* Ge$_2$SnPbC$_2$ (Pmm2), 2 + 2 superlattice: DFT-LDA (remark: doubtful: it includes the strain energy of another functional's geometry) formation energy 0.90 eV per atom
* Ni$_3$GaTe$_2$, nanosheet: rVV10 work function 4.40 eV
* AgInSeS (R$\bar{3}$m), 2 + 2 superlattice: HSE06 hybrid DFT volume 21.4 Å³ per atom
* SrCoPdGa (Pmm2), 1 + 1 superlattice: DFT (PBEsol) formation energy -0.34 eV per atom
* Zr4IrCu (P4/mmm): MACE-MPA-0 (machine-learned potential) formation energy -0.36 eV per atom
* Mo$_3$Mg (Pm$\bar{3}$n): r2SCAN meta-GGA density of states within about 0.4 eV of the Fermi level 0.788 states/eV per atom
* BaZn2Bi2 (I4/mmm): HSE06 hybrid DFT (remark: doubtful: it includes the strain energy of another functional's geometry) formation energy -0.46 eV per atom
* TiPtGeSi (Pm): DFT (PBEsol) mean distance from Pt to its 6 nearest neighbours 2.562 Å
* ordered Si$_{0.5}$Ge$_{0.5}$S$_2$ (P$\bar{3}$m1), 1 + 1 superlattice: SCAN electron effective mass 0.41 electron masses
* L10 NiPt (P4/mmm): RPA@PBEsol (remark: doubtful: it includes the strain energy of another functional's geometry) formation energy -0.10 eV per atom; vs expt.: Pt0.5Ni0.5 (alloy, Fm-3m): formation enthalpy = -9.264 kJ/mol (298 K, solid solution, from solid Pt and Ni)
* TaTi (P$\bar{3}$m1), 4 + 4 superlattice: revTPSS density of states within about 0.4 eV of the Fermi level 1.374 states/eV per atom
* MgHfZr (P2$_1$/m), 2 + 2 superlattice: HSE03 density of states within about 0.4 eV of the Fermi level 0.503 states/eV per atom